| Formula | Space group | System | Theory | DOS within ~0.2 eV of E_F [states/eV per atom] |
|---|---|---|---|---|
| BaAg2Sn2 | I4/mmm, tetragonal | - | PBEsol+D3(BJ) | 0.370 |
| V4SiSb2 (101) | I4/mcm, tetragonal | 6.3 Å film | DFT (r2SCAN) | 0.850 |